InBN2 (space group P-4m2)
functional: PBEsol+D3
atomic volume: 9.8 Å³ per atom

WPt4Al3 (space group P4/mmm)
functional: GGA-PBEsol
remark: without LO-TO splitting
ω$_{max}$(Γ): 353 cm-1

L12 VNi3 (space group Pm-3m)
functional: SevenNet-l3i5 (machine-learned potential)
lowest zone-center optical phonon frequency (negative if imaginary): 168.9 cm-1

La3CuSnSe7 (space group P63), -4.5% uniaxial strain along [11-20]
functional: r²SCAN
ΔE vs. the undeformed cell: 8.888 meV per atom
uniaxial stress (+ tensile, − compressive): -2.012 GPa

FeRu$_{3}$Al$_{8}$ (space group Immm)
functional: r²SCAN
formation enthalpy: -0.63 eV per atom

Cs$_{6}$OTe$_{2}$ (space group P-3m1)
functional: r²SCANh
calculated band-gap energy: 2.68 eV

TiIrNiZn (space group I-4m2)
functional: GGA-PBEsol
remark: without LO-TO splitting
ω$_{max}$(Γ): 282 cm-1

ZnVF6 (space group R-3m)
functional: AM05+SOC
magnetic moment per atom: 0.12 μ_B/atom

BiSb$_{3}$In$_{4}$O$_{12}$ (space group Pm)
functional: HSE12
atomic volume: 13.4 Å³ per atom

ordered Hf$_{0.25}$Zr$_{0.75}$O$_{2}$ (space group I-42m)
functional: MS0
formation enthalpy: -3.69 eV per atom

SrMg (space group Pmma)
functional: GGA-PBEsol
length of lattice vector a: 5.840 angstrom
b-axis lattice constant: 4.128 angstrom
unit-cell edge length c: 5.840 angstrom
volumetric mass density: 2.640 g/cc
mean nearest-neighbour distance: 3.576 angstrom
Sr–neighbour distance averaged over the 8 closest atoms: 3.576 angstrom

LaHg$_{3}$Al (space group I4mm), +1% equibiaxial strain in (001)
functional: GGA-PBEsol
lowest zone-center optical phonon frequency (negative if imaginary): 29.50 cm-1